Calculated properties

Formula  Symmetry  Case  Theory  Result
Au2CdSiS2Se2  #5  -  r2SCAN  calculated Eg^dir 1.333 eV
InGaAl8As4P6  #6  (001) in-plane biaxial strain of +1.5%  GW (G0W0@PBEsol)  calculated Eg^dir 1.963 eV
Cu2HgSiS4  #121  at a pressure of 8 GPa  r²SCANh  calculated Eg^dir 1.700 eV
Cd3Zn5S6Te2  #156  (0001) in-plane biaxial strain of -1.6%  HSE06  calculated Eg^dir 1.055 eV; energy relative to the unstrained structure 4.398 meV/atom; avg. in-plane stress (+ = tension) -1.854 GPa
TlSeO2F  P21/m  on the lattice of KSeO2F  PBEsol0  calculated Eg^dir 4.376 eV
Ti2Au2AlIn  #115  -  HSE06  calculated Eg^dir 0.892 eV; Voigt–Reuss–Hill shear modulus 56.00 GPa; Young's modulus (Voigt–Reuss–Hill average) 146.4 GPa; c11 211.8 GPa; c12 68.65 GPa; c13 100.3 GPa
BaYLiTe3  P21/m  -  LAK  calculated Eg^dir 1.382 eV
ordered Mg0.25Hg0.75S  #160  -  evGW0@r²SCAN  calculated Eg^dir 0.815 eV